Within r2SCAN+rVV10, MgTiTe (P3m1, no. 156) is found to have a density of 3.93 g/cm³, an energy above competing phases of 34 meV/atom, a cohesive energy of 3.73 eV/atom and a states at Fermi level of 0.24 per eV per atom.
Within r2SCAN+rVV10, Y2Ni2S5 (P3) is found to have a density of 4.11 g/cm³, an energy above competing phases of 64 meV/atom, a cohesive energy of 5.27 eV/atom and a states at Fermi level of 0.09 per eV per atom.
Within r2SCAN+U, AgMnVSe4 (Imma) is found to have a density of 5.58 g/cm³ and a states at Fermi level of 0.31 per eV per atom.
VMo2S4 (C2/m) was studied in DFT (r2SCAN), where its density equals 5.32 g/cm³, its energy above competing phases equals 21 meV/atom and its cohesive energy equals 4.95 eV/atom.
CsLiMgCl4 (P63, no. 173) was studied in DFT (r2SCAN), where its density equals 2.23 g/cm³, its energy above competing phases equals 59 meV/atom and its cohesive energy equals 3.47 eV/atom.
Within DFT (r2SCAN), Mn2MoAl (Fm-3m, no. 225) is found to have a density of 6.67 g/cm³, an energy above competing phases of 73 meV/atom, a cohesive energy of 4.05 eV/atom and a states at Fermi level of 0.41 per eV per atom.
Mo3B (Cmcm) was studied in DFT (r2SCAN), where its density equals 9.43 g/cm³, its energy above competing phases equals 79 meV/atom, its cohesive energy equals 5.95 eV/atom and its states at Fermi level equals 0.63 per eV per atom.
Within DFT (r2SCAN), HfNi6Si (P4/mmm, no. 123) is found to have a density of 10.09 g/cm³, an energy above competing phases of 24 meV/atom, a cohesive energy of 5.31 eV/atom and a states at Fermi level of 0.29 per eV per atom.
LuSc3C3 (R3c) was studied in DFT (PBEsol), where its density equals 6.06 g/cm³.
Within r2SCAN+rVV10, Hf6O12(O2) (P-1, no. 2) is found to have a density of 8.95 g/cm³, an energy above competing phases of 68 meV/atom and a cohesive energy of 7.42 eV/atom.
Mg2HfGeO6 (P21/c) (no spin) was studied in DFT (r2SCAN), where its density equals 5.41 g/cm³ and its cohesive energy equals 5.94 eV/atom.
LiV3Rh4Sb3Te (P-43m, no. 215) was studied in DFT (r2SCAN), where its density equals 7.96 g/cm³, its energy above competing phases equals 88 meV/atom, its cohesive energy equals 4.43 eV/atom and its states at Fermi level equals 0.21 per eV per atom.
Within DFT (r2SCAN), CaAgTe2 (C2/m, no. 12) is found to have a density of 5.29 g/cm³, an energy above competing phases of 96 meV/atom and a cohesive energy of 3.28 eV/atom.
Cr2Mn3SiC (Fd-3m) was studied in DFT (r2SCAN), where its density equals 6.13 g/cm³, its cohesive energy equals 4.18 eV/atom and its states at Fermi level equals 0.679 per eV per atom.
Ca5P3 (C2/m) was studied in r2SCAN+rVV10, where its density equals 2.46 g/cm³, its energy above competing phases equals -33 meV/atom, its cohesive energy equals 4.01 eV/atom and its states at Fermi level equals 0.04 per eV per atom.
Sc2Zr4O8Se2S (P3m1, no. 156) was studied in r2SCAN+rVV10, where its density equals 5.33 g/cm³, its energy above competing phases equals 54 meV/atom and its cohesive energy equals 6.98 eV/atom.
Within DFT (r2SCAN), Mn2Sc2S5 (P2/m, no. 10) is found to have a density of 3.29 g/cm³, an energy above competing phases of 24 meV/atom and a cohesive energy of 4.96 eV/atom.
Within DFT (r2SCAN), ScSi (Cmcm, no. 63) is found to have a density of 3.14 g/cm³, an energy above competing phases of 140 meV/atom, a cohesive energy of 5.07 eV/atom and a states at Fermi level of 0.57 per eV per atom. When ScSi (CrB type, Cmcm) is measured, the density is 3.36 g/cm³.
Within r2SCAN+rVV10, AlSnO2 (P-3, no. 147) is found to have a density of 4.85 g/cm³, an energy above competing phases of 93 meV/atom and a cohesive energy of 5.61 eV/atom.
Within DFT (r2SCAN), Nd6Fe2Ga (Immm, no. 71) is found to have a density of 6.91 g/cm³, an energy above competing phases of 107 meV/atom and a states at Fermi level of 0.92 per eV per atom.
MgCr2C (P63/mmc, no. 194) was studied in DFT (r2SCAN), where its density equals 4.36 g/cm³, its energy above competing phases equals 107 meV/atom, its cohesive energy equals 3.97 eV/atom and its states at Fermi level equals 0.27 per eV per atom.
Li2Cu2O3 (P-1, no. 2) was studied in DFT (r2SCAN), where its density equals 4.65 g/cm³, its energy above competing phases equals 28 meV/atom and its cohesive energy equals 4.08 eV/atom.
AlNb3O6 (R3m, no. 160) was studied in DFT (r2SCAN), where its density equals 5.55 g/cm³, its energy above competing phases equals 76 meV/atom, its cohesive energy equals 6.68 eV/atom and its states at Fermi level equals 0.14 per eV per atom.
CoSiTe4 (Cmcm, no. 63) was studied in r2SCAN+rVV10, where its density equals 6.49 g/cm³, its cohesive energy equals 3.33 eV/atom and its states at Fermi level equals 0.299 per eV per atom.
Within r2SCAN+rVV10, Ag2BiGeO5 (P-3, no. 147) is found to have a density of 7.67 g/cm³, an energy above competing phases of 147 meV/atom, a cohesive energy of 3.97 eV/atom and a states at Fermi level of 0.10 per eV per atom.
CsGa3Te8Cl12 (P1, no. 1) (NM calculation) was studied in r2SCAN+rVV10, where its density equals 3.82 g/cm³ and its cohesive energy equals 2.89 eV/atom.
NbFeSi (Pnma, no. 62) was studied in DFT (PBEsol), where its density equals 7.44 g/cm³ and its states at Fermi level equals 0.84 per eV per atom.
Within DFT (r2SCAN), Cu4Ti3O8 (P2/c, no. 13) is found to have a density of 4.85 g/cm³, an energy above competing phases of 36 meV/atom and a cohesive energy of 5.66 eV/atom.
Within DFT (r2SCAN), MnGeO4 (Pmma, no. 51) is found to have a density of 5.73 g/cm³, an energy above competing phases of 2 meV/atom and a cohesive energy of 4.99 eV/atom.
Within DFT (r2SCAN), Rb3Y2(AsO4)3 (C2, no. 5) (NM calculation) is found to have a density of 4.52 g/cm³ and a cohesive energy of 4.97 eV/atom.
LaMg2AsS5 (P-1, no. 2) was studied in r2SCAN+rVV10, where its density equals 3.59 g/cm³, its energy above competing phases equals 95 meV/atom and its cohesive energy equals 4.35 eV/atom.
Within DFT (r2SCAN), Ba3SrZn2Ir2O12 (Pn-3m) is found to have a density of 7.68 g/cm³, an energy above competing phases of 5 meV/atom and a cohesive energy of 4.96 eV/atom.